Calculated properties

ordered LiHf1.5Zr0.5N3 (Cm)
functional: PBEsol
remark: doubtful: it relaxed to a cell whose proportions differ from the given one's by over 8%
E_f: -1.7 eV/atom

ordered In0.2Al0.2Ga0.6Sb (Cm)
functional: HSE06
hole eff. mass (directional harmonic avg.): 0.112 mₑ
median energy of optical transitions: 3.729 eV

sodium tetraiodoaluminate(100) slab (I-4), 14.3 Å thin film
functional: LDA
IP: 6.6 eV

Sb2SSeTe (Cm), free-standing 2D crystal, thickness 1 layer
functional: HSE06+D3
remark: doubtful
CBM depth below vacuum: 4.8 eV